Computed values

## NdBr3 (space group Cmcm), sheet, 2 layers
HSE03 results
calculated band gap E_g: 2.43 eV

## magnesium cadmium zinc selenide (MgCdZn₂Se₄) (space group #8)
HSE06 results
calculated band gap E_g: 2.06 eV

## Ga₃As₂Sb(10-10) surface (space group #157), 12.3 Å thick film
HISS results
E_vac − E_VBM: 5.39 eV

## Pt-Au-Ag compound PtAu₅Ag₄ (space group #123), cadmium substituting for silver (CdAg) (site 1 of 2), 1 in every 16 substituted
r²SCAN+rVV10 results
N(E) within ~0.4 eV of E_F: 0.342 states/eV per atom

## Ti4VPd3 (space group P4/mmm)
PBEsol results
cell volume per atom: 15.0 Å³/atom

## lanthanum nickel boride (LaNi₄B) (space group #191)
r²SCAN+SOC results
N(E) within ~0.4 eV of E_F: 0.552 states/eV per atom

## copper molybdenum oxide (Cu₃Mo₂O₉) (space group #2), tungsten substituting for molybdenum (WMo) (site 2 of 2), 1 in every 4 substituted
HSE06 results
remark: doubtful: two programs disagree under PBEsol
net magnetic moment of the simulation cell (spin only): 6 μB

## mercury zinc telluride (Hg₇ZnTe₈) (space group #6), phosphorus substituting for tellurium (PTe) (site 4 of 8), 1 in every 16 substituted
r2SCAN results
lattice parameter a: 7.904 Å
unit-cell parameter b: 4.555 Å
cell parameter along the c axis: 15.21 Å
average bond length at the dopant site (4 nearest neighbors): 2.479 Å
change in cell volume per atom: -2.593 %